Simulation summary

DFT-r2SCAN run on Ni3AuN in Cmcm, orthorhombic finished: G = 59 GPa, Young's modulus = 160 GPa
DFT-r2SCAN run on VFe3B4 in Pmm2, orthorhombic finished: G = 190 GPa, Young's modulus = 455 GPa
r2SCAN+rVV10 run on lanthanum niobate in P2/c, monoclinic finished: G = 59 GPa, Young's modulus = 156 GPa
DFT-r2SCAN run on TaNb2O6 in P42/mnm, tetragonal finished: G = 106 GPa, Young's modulus = 277 GPa
DFT-r2SCAN run on barium hexaselenohypodiphosphate in P21/c, monoclinic finished: G = 12 GPa, Young's modulus = 31 GPa
DFT-r2SCAN run on CaY6TcSi8O28 in P1, triclinic finished: G = 60 GPa, Young's modulus = 152 GPa
DFT-r2SCAN run on Fe6GeTe3 in P63/m, hexagonal finished: G = 16 GPa, Young's modulus = 44 GPa
r2SCAN+rVV10 run on CuAl3PN5 in I-42m finished: G = 123 GPa, Young's modulus = 312 GPa
DFT-r2SCAN run on germanium dioxide in C2/c, monoclinic finished: G = 27 GPa, Young's modulus = 63 GPa [experimental value: GeO2 (amorphous, glass): Young's modulus = 43.3 GPa; GeO2 (tetragonal, P42/mnm): shear modulus = 150 GPa (isotropic average)]
DFT-r2SCAN run on SrLa2Rh4As4 in Pmmm, orthorhombic finished: G = 47 GPa, Young's modulus = 122 GPa
DFT-r2SCAN run on La6Ac2O10NF in P2/m, monoclinic finished: G = 41 GPa, Young's modulus = 110 GPa
DFT-r2SCAN run on ErZnAl in P63mc finished: G = 66 GPa, Young's modulus = 156 GPa